{"compound": "Ba2SrV2O8", "space_group": "R3m", "method": "r2SCAN+rVV10", "theoretical band gap E_g [eV]": 4.2}
{"compound": "Rb2ThO3", "space_group": "C2/m", "method": "PBE", "cell volume per atom [Å3/atom]": 21}
{"compound": "Al2CO (aluminum monoxycarbide)", "space_group": "P-6m2", "method": "r2SCAN", "enthalpy of formation [eV/atom]": -1.4}
{"compound": "Li4Si", "space_group": "P-3m1", "method": "HSE06", "theoretical band gap E_g [eV]": 0.0}
{"compound": "CoF3 (cobalt(III) fluoride)", "space_group": "C2/m", "method": "r2SCAN+U", "site magnetic moment (max.) [μB]": 3.10, "net magnetization [T]": 0.00, "energy gain of the FM state over the most stable alternative spin configuration [meV per magnetic atom]": -158, "experimental value": "CoF3 (R-3c): ordered moment = 4.4 μB (for Co, 4.2 K)"}
{"compound": "BeSiN2 (beryllium silicon nitride)", "space_group": "P-3m1", "method": "r2SCAN+rVV10", "magnetic moment per atom [μ_B/atom]": 0.0}
{"compound": "CsNaPtC2", "space_group": "P3m1", "method": "r2SCAN", "crystal density [g/cm3]": 4.88, "energy relative to the most stable decomposition products [meV/atom]": 120, "cohesive energy per atom [eV/atom]": 4.58}
{"compound": "LaOsGe3", "space_group": "I4mm", "method": "PBE", "enthalpy of formation [eV/atom]": -0.5}
{"compound": "Na6CaSe4", "space_group": "P63mc", "method": "r2SCAN+rVV10", "cell volume per atom [Å3/atom]": 27}
{"compound": "CH3B3O3", "space_group": "C2", "method": "PBE", "enthalpy of formation [eV/atom]": -1.2}
{"compound": "Tl2SiTe3", "space_group": "P-1", "method": "r2SCAN", "cell volume per atom [Å3/atom]": 35}
{"compound": "Li10Cu2BN5", "space_group": "R-3m", "method": "r2SCAN", "magnetic moment per atom [μ_B/atom]": 0.0}